Compound  Symmetry  Case  Method  Remark  Formation enthalpy [eV]
GeSiO4  C2221  neutral Si vacancy, 24-atom cell, from the pure elements  SevenNet-l3i5 (machine-learned potential)  -  14.77
W4SeTe7  P3m1  neutral Va_W center (site 4 of 4), 36-atom supercell, elemental reference states  r2SCAN+rVV10  doubtful: it includes the strain energy of another functional's geometry  2.99
Sn2S3Se  Ima2  neutral Se_i center, 24-atom supercell, elemental reference states  PBEsol  doubtful: it includes the strain energy of another functional's geometry  1.06
IrO2  Cmmm  neutral O vacancy (site 2 of 2), under +1% of biaxial strain in the (110) plane, 24-atom cell, O-rich  PBE  doubtful: it includes the strain energy of another functional's geometry  3.21
MgGeN2  P3m1  neutral Va_N center (next to 1 Ge), 36-atom supercell, elemental reference states  vdW-DF2  doubtful: it includes the strain energy of another functional's geometry  1.74
ScInO3  R32  neutral In_Sc center, 40-atom supercell, elemental reference states  PET-OMat-S (machine-learned potential)  -  4.86
A15 Cr3Ge  -  neutral Va_Ge center, in the chromium-rich limit, using a cell of 32 atoms  PBEsol  -  2.66
PbTe  I4/mmm  neutral Va_Te center, (001) biaxial strain ε = +1%, 32-atom cell, Pb-rich limit  LDA  doubtful  1.42
Sc4AlN5  R-3m  neutral O_i center, 40-atom supercell, elemental reference states  MACE-MPA-0 (machine-learned potential)  -  0.94
LiCsH4SO5  Cm  neutral Va_O center (site 3 of 4), 24-atom supercell, elemental reference states  PBE+D3(BJ)  doubtful: it includes the strain energy of another functional's geometry  3.60
Al5P3Sb2  I-4m2  neutral Va_Al center (site 1 of 3), 30-atom supercell, elemental reference states  PBEsol  -  2.75
Al2RhIr  P4/mmm  neutral Va_Al center, 32-atom supercell, elemental reference states  PET-MAD-S 1.6 (machine-learned potential)  -  2.55
NiAs-type MgTe  P6_3/mmc  neutral O_i center, in the magnesium-rich limit, using a cell of 48 atoms  r2SCAN  -  -1.57
Pb2TiSnO6  Amm2  neutral O vacancy (site 2 of 5), 30-atom cell, from the pure elements  MS2  doubtful: it includes the strain energy of another functional's geometry  3.54
Al3MgB8  P6/mmm  neutral Va_Mg center, 48-atom supercell, elemental reference states  PBE  doubtful  1.30
Si2GeSn  Pmm2  neutral Sn_Si center (next to 2 Si and 2 Sn), 32-atom supercell at +2% (001) epitaxial strain ({001} in tetragonal indexing), pure-element chemical potentials  PBE  doubtful: it includes the strain energy of another functional's geometry  0.41
MoNbN2  P-6m2  neutral Mo_Nb center, 36-atom supercell, elemental reference states  PBEsol  -  1.71
TiZrN2  R-3m  neutral Va_Ti center, 32-atom supercell, elemental reference states  PBEsol  -  4.07
Sn2S3Te  P3m1  neutral S_Sn center (next to 6 S), 24-atom supercell, elemental reference states  PET-OMAD-S (machine-learned potential)  doubtful: it includes the strain energy of another functional's geometry  2.69
spinel ZnGa2O4  Fd-3m  neutral Ga-on-Zn antisite, 28-atom cell, from the pure elements  PET-OMat-S (machine-learned potential)  -  0.91
W4S5Se3  Cm  neutral Va_W center (site 1 of 4), 24-atom supercell, elemental reference states  rVV10  doubtful: it includes the strain energy of another functional's geometry  4.73
GeSi3O8  C2  neutral O vacancy (site 4 of 4), 24-atom cell, from the pure elements  PBEsol  doubtful  5.13
2H-SiC  P63mc  neutral C vacancy, 36-atom cell, Si-rich  PET-OMat-S (machine-learned potential)  -  3.27
Zn4MgO5  R-3m  neutral Va_Mg center, 40-atom supercell, elemental reference states  MACE-MPA-0 (machine-learned potential)  -  5.52
Al4CdMgO8  F-43m  neutral Va_O center (next to 3 Al and 1 Mg), 28-atom supercell, elemental reference states  MACE-MPA-0 (machine-learned potential)  -  7.84
rhombohedral Sb2Se3  -  neutral Se_Sb center, in the selenium-rich limit, using a cell of 35 atoms  SevenNet-l3i5 (machine-learned potential)  doubtful: it includes the strain energy of another functional's geometry  0.50
HfZr2TiO8  Pm  neutral O vacancy (site 6 of 8), 24-atom cell, from the pure elements  MACE-MPA-0 (machine-learned potential)  -  5.17
ZrHfMg4O8  C2/m  neutral Hf_Mg center (6-fold site), 28-atom supercell, elemental reference states  PET-OMat-S+D3(BJ) (machine-learned potential)  -  1.27
stishovite (SiO2)  P4_2/mnm  neutral O_i center, (001) biaxial strain ε = -3.6%, 24-atom cell, Si-rich limit  PET-OMat-S (machine-learned potential)  -  9.96
Ti6CN5  P-1  neutral Va_Ti center (next to 6 N), 24-atom supercell, elemental reference states  PBEsol  -  4.15
c-BP  -  neutral P_B center, in the phosphorus-rich limit, using a cell of 54 atoms  PET-OMat-S (machine-learned potential)  -  1.59
half-Heusler IrMnSb  F-43m  neutral Ir vacancy, 24-atom cell, from the pure elements  BLYP  doubtful: it includes the strain energy of another functional's geometry  0.09